DFT results

Task: estimate the r²SCAN result for IrTiZr (Imma).
Answer: DOS within ~0.4 eV of EF 0.705 states/eV per atom

Q: What does GGA-PBEsol give for In4CuNiCo2 (Pmm2)?
A: The DOS within ~0.4 eV of EF is 0.608 states/eV per atom, the spin polarisation near the Fermi level is -11.30 % and the largest atomic spin magnetic moment is 0.470 Bohr magnetons.

Task: estimate the MS-B86bl result for Cu2Pd3Mg (P-3m1).
Answer: DOS within ~0.4 eV of EF 0.267 states/eV per atom

Q: What does PBEsol+SOC give for hcp nickel (P63/mmc)?
A: The DOS within ~0.4 eV of EF is 1.649 states/eV per atom, the largest atomic spin magnetic moment is 0.639 Bohr magnetons and the maximum on-site orbital magnetic moment (absolute value) is 0.047 Bohr magnetons.
As measured, Ni (fcc, Fm-3m) has an ordered moment of 0.6 μB (for Ni, 0 K, neutron diffraction).

Q: What does LDA give for CoFeMn (Cmmm) (1/1 SL)?
A: The DOS within ~0.4 eV of EF is 1.396 states/eV per atom, the spin polarisation near the Fermi level is 9.42 % and the largest atomic spin magnetic moment is 2.393 Bohr magnetons.

Q: What does revTPSS give for Ni2ZrGe2 (I4/mmm)?
A: The DOS within ~0.4 eV of EF is 0.645 states/eV per atom.

Task: estimate the GGA-PBEsol result for MoWSiGe3 (Cm) (2 + 2 superlattice).
Answer: DOS within ~0.4 eV of EF 0.221 states/eV per atom, G_VRH 159.4 GPa, Young's modulus E in the Hill approximation 375.9 GPa, Poisson's ratio νH in the Hill approximation 0.179, speed of sound (longitudinal, polycrystalline) 6.370 km/s and S-wave velocity of the polycrystalline material 3.982 km/s

Q: What does GGA-PBEsol give for ZrPt (Cmcm)?
A: The DOS within ~0.4 eV of EF is 0.529 states/eV per atom.

Q: What does rev-vdW-DF2 give for Zr2Ti2TeSSe6 (Pm) (2 + 2 superlattice)?
A: The DOS within ~0.4 eV of EF is 0.350 states/eV per atom.

Q: What does r²SCAN give for Pd2AlSn (P21/c) (2 + 2 superlattice)?
A: The DOS within ~0.4 eV of EF is 0.270 states/eV per atom.

Q: What does LDA give for MnRhCoAl (F-43m)?
A: The DOS within ~0.4 eV of EF is 0.618 states/eV per atom, the spin polarisation near the Fermi level is 78.85 %, the G_VRH is 107.3 GPa, the Young's modulus E in the Hill approximation is 278.6 GPa, the elastic constant C11 is 323.2 GPa and the elastic constant C12 is 184.1 GPa.

Task: estimate the MGGAC result for ordered TiSi0.5Ge0.5 (Pmc21) (1/1 SL).
Answer: DOS within ~0.4 eV of EF 0.375 states/eV per atom

Task: estimate the TASK result for Co2IrW (Amm2).
Answer: DOS within ~0.4 eV of EF 0.635 states/eV per atom, spin polarisation near the Fermi level -22.07 % and largest atomic spin magnetic moment 1.357 Bohr magnetons

Task: estimate the v2-sregTM result for Zr3Cd (Pm-3n).
Answer: DOS within ~0.4 eV of EF 1.006 states/eV per atom

Q: What does mBEEF give for NbSe2 (niobium diselenide) (R-3m)?
A: The DOS within ~0.4 eV of EF is 0.522 states/eV per atom.

Task: estimate the r2SCAN+rVV10 result for MnNiSe2 (P-4m2).
Answer: DOS within ~0.4 eV of EF 0.665 states/eV per atom

Task: estimate the GGA-PBEsol result for BaSrNi2S6 (P-6m2) (1 + 1 superlattice) (remark: doubtful: the average over energy may be far from the value at the Fermi level itself, and can even change the other way).
Answer: DOS within ~0.4 eV of EF 0.542 states/eV per atom

Q: What does r2SCAN+SOC give for NbTi (Pmmn)?
A: The DOS within ~0.4 eV of EF is 1.578 states/eV per atom.

Q: What does r²SCAN give for FeB-type TiSi (Pnma)?
A: The DOS within ~0.4 eV of EF is 0.372 states/eV per atom.

Q: What does GGA-PBEsol give for ordered Ta0.5Nb0.5Pd3 (P21/m) (2/2 SL)?
A: The DOS within ~0.4 eV of EF is 0.554 states/eV per atom.

Task: estimate the r2SCAN+rVV10 result for TaNbS4 (R3m) (1 + 1 superlattice).
Answer: DOS within ~0.4 eV of EF 0.542 states/eV per atom

Q: What does HSE give for Cu2LaCaGe4 (Amm2)?
A: The DOS within ~0.4 eV of EF is 0.243 states/eV per atom.

Q: What does GGA-PBEsol give for LaPdGaN (P4/nmm)?
A: The DOS within ~0.4 eV of EF is 0.339 states/eV per atom.

Q: What does r²SCAN give for SnPd4Ca2GeSi2 (P4mm) (1/1 SL)?
A: The DOS within ~0.4 eV of EF is 0.477 states/eV per atom.

Q: What does HISS give for GaAlFe2Co4 (P4/mmm) (1/1 SL)?
A: The DOS within ~0.4 eV of EF is 0.392 states/eV per atom, the spin polarisation near the Fermi level is -41.03 % and the largest atomic spin magnetic moment is 3.247 Bohr magnetons.

Q: What does LDA give for SnZnHf4 (P4/nmm) (2/2 SL)?
A: The DOS within ~0.4 eV of EF is 0.691 states/eV per atom.

Q: What does LDA give for RhNiTa2 (P2/m) (2/2 SL)?
A: The DOS within ~0.4 eV of EF is 0.944 states/eV per atom.

Task: estimate the SCAN+rVV10 result for SnGaIr2 (P-6m2).
Answer: DOS within ~0.4 eV of EF 0.552 states/eV per atom

Task: estimate the GGA-PBEsol result for InCu3 (Pm-3m).
Answer: DOS within ~0.4 eV of EF 0.291 states/eV per atom

Q: What does r²SCAN give for Pt2Ni3Co3 (Pmmm) (1/1 SL)?
A: The DOS within ~0.4 eV of EF is 0.824 states/eV per atom, the spin polarisation near the Fermi level is -66.89 %, the largest atomic spin magnetic moment is 2.129 Bohr magnetons and the orbital moment of the most magnetic element is 0.074 Bohr magnetons.

Task: estimate the AM05 result for MnGaB (C2/m).
Answer: DOS within ~0.4 eV of EF 0.434 states/eV per atom

Q: What does GGA-PBEsol give for Ni2Co2PtHf (P-4m2) (2/2 SL)?
A: The DOS within ~0.4 eV of EF is 1.252 states/eV per atom, the spin polarisation near the Fermi level is -43.01 % and the largest atomic spin magnetic moment is 1.278 Bohr magnetons.